- C (carbon), substitutional P atom (PC) in a sheet, 1 in 32: GGA-PBEsol total spin magnetic moment of the cell 1 μ_B, highest spin magnetic moment among all atomic sites 0.075 μ_B